With LDA, we obtain for an ultrathin sheet of Zr3NbSe8 (R-3m) (N = 2 layers) an electron work function of 5.43 eV.

With LDA, we obtain for a (100) film of Zr3Ga3Al (about 10 Å thick (on the ordered crystal's own axes), with In for the outermost Al) an electron work function of 4.11 eV.